hybrid DFT (HSE06) gives hexagonal AlO₃Sc (P6₃cm, hexagonal) a computed minimum direct band gap of 6.35 eV. hybrid DFT (HSE06) gives tetragonal MgSe₄Zn₃ (I4̄2m, tetragonal) an atomic volume of 23.9 Å³/atom. r²SCAN with the coupling to phonons gives Ca3Cu3Ga8 (Immm) a linear specific heat coefficient γel (r2SCAN, incl. any SOC correction) of 10.53 mJ/(mol K²). Boltzmann equation in r²SCAN+rVV10 predicts that monoclinic GeNa₂S₃ (P2₁/c, monoclinic) has a r2SCAN BTE coherent share of κ_lat at room temperature of 21.25 %, a κL anisotropy (max/min) at room temperature from the r²SCAN phonon BTE of 1.74, a worst-direction phonon thermal conductivity kph at room temperature (Boltzmann transport, r2SCAN) of 0.84 W m-1 K-1, a r2SCAN BTE mode-averaged phonon linewidth normalized by frequency at room temperature of 5.32 % and a direction-averaged lattice contribution to the thermal conductivity at room temperature from Boltzmann transport theory at the r2SCAN level of 1.15 W m-1 K-1.